Simulation summary

## V$_{2}$Te$_{3}$, isolated sheet
optB88-vdW results
near-Fermi-level density of states (DOS, window half-width ≈ 0.4 eV): 0.669 states/eV per atom

## TiIrNi$_{2}$Ge$_{2}$ [P4mm]
DFT (PBEsol) results
near-Fermi-level density of states (DOS, window half-width ≈ 0.4 eV): 0.929 states/eV per atom

## YSc$_{2}$InN [P2/m]
SOGGA results
near-Fermi-level density of states (DOS, window half-width ≈ 0.4 eV): 0.480 states/eV per atom

## Pt$_{2}$Pd$_{8}$Bi [P-1], V$_\text{Pd}^{0}$ center (site 3 of 4), 33-atom cell
r2SCAN meta-GGA results
near-Fermi-level density of states (DOS, window half-width ≈ 0.4 eV): 1.136 states/eV per atom